Computed values

## Ta$_6$FeP$_2$ [P$\bar{6}$2m]
MACE-MPA-0 (machine-learned potential) results
energy of formation: -0.5 eV/atom

## TiAgB [P-3m1]
MACE-MPA-0 (machine-learned potential) results
energy of formation: -0.5 eV/atom